DFT results

HfPdSi in P-62m, #189, (10-10)-oriented surface, t_film = 18.9 Å by HSE06 => DOS near EF (about ±0.2 eV) 0.235 states/eV per atom
Zr3FeCu in C2/m, #12, (100)-oriented surface, t_film = 3.9 Å by r²SCAN => DOS near EF (about ±0.2 eV) 1.093 states/eV per atom
rock-salt GaTe in Fm-3m, #225, (110)-oriented surface, t_film = 10.2 Å by HSE12s => DOS near EF (about ±0.2 eV) 0.355 states/eV per atom
monoclinic VTe2, isolated sheet, 1L by HSE06+D3(BJ) => DOS near EF (about ±0.2 eV) 0.332 states/eV per atom, spin polarisation in the vicinity of the Fermi level 42.01 %, maximum local spin moment 1.924 Bohr magnetons
Pd5SnTe2 in I4/mmm, #139 by optB88-vdW => DOS near EF (about ±0.2 eV) 0.360 states/eV per atom
Rh2Sn3 in P6_3/mmc, #194, (11-20)-oriented surface, t_film = 6.3 Å by r²SCAN+D3(BJ)-ATM => DOS near EF (about ±0.2 eV) 0.610 states/eV per atom
Ti2MoAl3, (100) film, about 8 Å thick (on the ordered crystal's own axes), with Si for the outermost Al by LDA => DOS near EF (about ±0.2 eV) 0.648 states/eV per atom
ordered Ta0.5Nb0.5W0.5Mo0.5 in P4mm, #99 by r²SCAN+SOC => DOS near EF (about ±0.2 eV) 0.640 states/eV per atom, average vF 6.825 10⁵ m/s
Mg2Hf2Ti in I4/mmm, #139, (110)-oriented surface, t_film = 8.5 Å by mBEEF => DOS near EF (about ±0.2 eV) 1.027 states/eV per atom
HfTi2Al2, (100) film, about 7 Å thick (on the ordered crystal's own axes), with Mg for the outermost Al by HSE06 (remark: doubtful) => DOS near EF (about ±0.2 eV) 0.573 states/eV per atom
IrSnSe4 in C2/m, #12, isolated sheet, 4 layers thick by r²SCAN+D3(BJ) => DOS near EF (about ±0.2 eV) 0.574 states/eV per atom
Cu2Al in P-3m1, #164, (10-10)-oriented surface, t_film = 14.2 Å by r²SCAN+D3(BJ)-ATM (remark: doubtful: the cells may differ in a second way, such as a distortion that only some of them made, so their differences needn't come from the stated change) => DOS near EF (about ±0.2 eV) 0.299 states/eV per atom